Within rev-vdW-DF2, adsorbed CH3C(CH)C(CH2)(CH3)O on Ru(0001) (remark: this method missed its lab check) is found to have an E_form (ref. CH4(g), H2O(g), H2(g)) of 4.25 eV.
Within transition-state theory on r2SCAN+rVV10, the reaction O-[C8H11O2Si]* + HfCl4 → O-HfCl3* + [C8H11O2Si]Cl at a full inhibitor layer of trimethoxy(phenyl)silane (bound by SiPh(OMe)3 + H* → SiC8H11O2* + CH4O; 2.1 per nm²), less one molecule per cell, on a-SiO2 with a surface OH coverage of 4.1 per nm² (1.45 nm² periodic slab, gas held at 10 Pa) (remark: not checked against measurements; one patch of a glass that a learned potential made; the reference layer relaxed to a lower form; the slab has a lower form; with estimated vibrations) is found to have a lg(A/s⁻¹) for the forward reaction of the adsorbed reactant, T = 250 °C of 13.1 and a log10(k/s⁻¹) from the adsorbed state at 250 °C of -9.8.
A Zn atom (bonded to 5 O; 3.80 Å from the defect) at an O vacancy (charge 0; the missing O was bonded to 2 In, 1 Ga and 1 Zn; nearest metals Zn at 1.5 Å, Ga at 1.6 Å, In at 2.3 Å, In at 2.6 Å and Zn at 3.8 Å) in InGaZnO4 (amorphous, low density, 5.53 g/cm³) was studied in r²SCAN (remark: such values missed their lab check; a learned potential made the glass; the sign means little, as η is near 1), where its ⁶⁷Zn quadrupolar coupling constant C_Q equals -14.0 MHz and its asymmetry parameter η of the electric field gradient tensor equals 0.94.
Within r2SCAN + one-dimensional multiphonon theory with HSE06 coupling, the point defect N_i in monoclinic hafnium oxide (P21/c) (total spin moment of 1 μB in the 0 charge state and 0 μB in the -1 charge state) (remark: the host also self-traps holes; from an extrapolated curve; other routes probably dominate; near or past the s-wave limit, so it only shows fast capture; depends on where the coupling is taken; such values missed their lab check badly, and real capture can be far faster) is found to have a hole capture cross section by direct multiphonon emission at 300 K for the defect in charge state -1 of 5.8e-14 cm².